Computed values

LDA predicts that ordered SnSe0.4Te0.6 in No. 166 has a formation energy of -0.34 eV/atom.
PBE gives GaAlPSb in No. 119 (remark: doubtful: it includes the strain energy of another functional's geometry) a formation energy of -0.27 eV/atom.
PET-MAD-S 1.6+D3(BJ) (machine-learned potential) gives ordered AlSe0.75S0.25 in No. 156 a formation energy of -0.86 eV/atom.
PBE+rVV10L predicts that Zr2Cr2WRe in No. 12 (remark: doubtful: it includes the strain energy of another functional's geometry) has a formation energy of -0.17 eV/atom.
rev-vdW-DF2 predicts that Ge4SnSeTe4 in No. 99 has a formation energy of 0.08 eV/atom.
PBEsol gives In2GaSb3 in No. 8 a formation energy of -0.08 eV/atom.
PBE+D3 predicts that Sn2GeGa in No. 8 has a formation energy of 0.07 eV/atom.
rev-vdW-DF2 gives ordered In0.625Ga0.375S in No. 156 a formation energy of -0.62 eV/atom.
PBE+D3(BJ) predicts that Sb4SSe3I4 in Pm has a formation energy of -0.50 eV/atom.
PBE gives Ag3NbS4 in No. 215 a formation energy of -0.56 eV/atom.
MACE-MPA-0 (machine-learned potential) gives MnNbP2 in No. 164 a formation energy of -0.75 eV/atom.
PBEsol predicts that orthorhombic NiGe has a formation energy of -0.37 eV/atom.